Simulation summary

Crystal	Space group	System	Method	Result	experiment
AlZnRu₂Sc₄	#123	(110)-oriented surface	DFT (r2SCAN)	surface formation energy 1.73 J m-2	-
AcLaO₂Te	#63	-	r2SCAN+rVV10	crystal density 7.50 g/cm^3; energy relative to competing phases 2 meV per atom; cohesion energy 6.58 eV/atom	-
manganese(II) fluoride	#205	-	hybrid DFT (HSE06)	calculated E_gap 4.66 eV	MnF2 (rutile, P42/mnm): band gap = 9.0 eV
L10 CuNi	-	-	r2SCAN, at 300 K with vibrations	r2SCAN volume at 300 K including vibrational effects 11.04 Å^3/atom	-